Calculated properties

Si, Au_Si, charge 0, spin 1/2, about C1 symmetry, nucleus: Si with 4 Si at 2.35 to 2.36 Å, 7.79 Å from the atom with the most spin / r2SCAN on HSE06 geometries (remark: not the lowest state that a search found; the ground state is unsure; the isotropic part lacks core polarization) / isotropic hyperfine interaction with the ²⁹Si nucleus: -22.1 MHz / anisotropic ²⁹Si hyperfine constant b (A∥ = a + 2b): -4.27 MHz
4H-SiC, V_Si–F_i center, 4H polytype, charge -1, spin 1, on the hexagonal site of Si, about Cs symmetry, nucleus: Si with 4 C at 1.81 to 1.90 Å, 1.81 Å from the atom with the most spin, mean of 2 alike / PBEsol on HSE06 geometries (remark: the isotropic part lacks core polarization) / isotropic hyperfine interaction with the ²⁹Si nucleus: 9.82 MHz / anisotropic ²⁹Si hyperfine constant b (A∥ = a + 2b): 0.11 MHz
β-Si3N4 (P63/m), P on N's site, charge -1, spin 1/2, on the N site with 3 Si at a mean 1.74 Å, about C1 symmetry, nucleus: Si with 4 N at 1.73 to 1.75 Å, 3.16 Å from the atom with the most spin / PBEsol on HSE06 geometries (remark: this charge is never the stable one; the isotropic part lacks core polarization) / isotropic hyperfine interaction with the ²⁹Si nucleus: -100 MHz / anisotropic ²⁹Si hyperfine constant b (A∥ = a + 2b): -3.63 MHz
α-quartz SiO2, Al_Si–F_i center, charge +1, spin 1/2, about C1 symmetry, nucleus: Si with 4 O at 1.60 to 1.62 Å, 3.63 Å from the atom with the most spin / r2SCAN on HSE06 geometries (remark: a lower, rearranged state exists; HSE06, which gave the structure, may spread the hole too far; the isotropic part lacks core polarization) / isotropic hyperfine interaction with the ²⁹Si nucleus: 12.3 MHz / anisotropic ²⁹Si hyperfine constant b (A∥ = a + 2b): -0.40 MHz